Simulation summary

formula; space group; case; theory; remark; result
SbCoS₃; P4mm, tetragonal; -; PBEsol; -; DOS within ~0.2 eV of E_F 0.746 states/eV per atom
rock-salt indium(III) phosphide; -; on the lattice of InAs; PBE+SOC; -; "DOS within ~0.2 eV of E_F 0.611 states/eV per atom; Fermi-surface average of v_F 6.723 10⁵ m/s"
Ti2PtNiSi4; Pm; -0.8% biaxial strain in the (001) plane; PBE; -; "DOS within ~0.2 eV of E_F 0.385 states/eV per atom; strain energy 1.349 meV/atom; half-trace of the in-plane stress tensor (compression negative) -1.483 GPa"
TaTiSi₂; Cmmm, orthorhombic; -; PBE; -; DOS within ~0.2 eV of E_F 0.504 states/eV per atom
TiAl; P-6m2; at 4 GPa; AM05; -; "DOS within ~0.2 eV of E_F 1.201 states/eV per atom; Fermi-surface average of v_F 3.046 10⁵ m/s"
InTlSe₂; I4/mcm, tetragonal; +1.5% biaxial strain in the (001) plane; LDA; -; "DOS within ~0.2 eV of E_F 0.252 states/eV per atom; strain energy 1.075 meV/atom; half-trace of the in-plane stress tensor (compression negative) 0.541 GPa"
GeSi4C5; R3m; -; GFN1-xTB (tight binding); doubtful: it relaxed to a cell whose proportions differ from the given one's by over 8%; DOS within ~0.2 eV of E_F 0.264 states/eV per atom
TaWN2; P4/mmm; -; PBE; -; DOS within ~0.2 eV of E_F 0.484 states/eV per atom